formula & symmetry & method & remark & result \\
\hline
C$_{11}$H$_{11}$NO$_5$Zn & P2$_1$ & HSE06 hybrid DFT & - & calculated smallest direct band-gap energy E$_g$,dir 5.12 eV; calculated band gap with SOC 5.07 eV \\
LiTlAl$_2$Br$_8$ & P$\bar{3}$ & HSE06 hybrid DFT & - & calculated smallest direct band-gap energy E$_g$,dir 5.60 eV; calculated band gap with SOC 4.91 eV; calculated minimum direct band gap with spin-orbit coupling 4.94 eV \\
ErVO4 & I41/amd & HSE06 hybrid DFT & 4f levels left out & calculated smallest direct band-gap energy E$_g$,dir 4.48 eV \\
RbKBeBr4 & P21/m & HSE06 hybrid DFT & - & calculated smallest direct band-gap energy E$_g$,dir 5.80 eV; calculated band gap with SOC 5.73 eV \\
C$_{14}$H$_{13}$ClHgN$_4$O$_3$ & Cc & r2SCAN+rVV10 & - & calculated smallest direct band-gap energy E$_g$,dir 1.40 eV; calculated band gap with SOC 1.38 eV \\
C20H14O4 & P-1 & r2SCAN+rVV10 & - & calculated smallest direct band-gap energy E$_g$,dir 2.44 eV \\
MnPaPu2O8 & P-1 & r2SCAN meta-GGA & - & calculated smallest direct band-gap energy E$_g$,dir 1.03 eV; calculated band gap with SOC 1.05 eV \\
La$_4$N$_2$Se$_3$ & Pnma & r2SCAN+rVV10 & - & calculated smallest direct band-gap energy E$_g$,dir 1.95 eV \\